1. Ta(110) (clean surface), surface Ta atom (bonded to H and 10 Ta; level with the adsorbate-free surface's top heavy atom; one of 2 alike) beside the adsorbed product of the step OMe* → H2C=O* + H* (earlier: OMe is adsorbed alone), adsorbed at an areal density of 0.81/nm²: RPBE ΔSCF on r²SCAN+rVV10 geometries (remark: the product may have lower forms) Ta 4f7/2 binding energy (referenced to the Fermi level, calibrated to one measured line) 21.98 eV, XPS chemical shift of Ta 4f7/2 from the substrate component 0.42 eV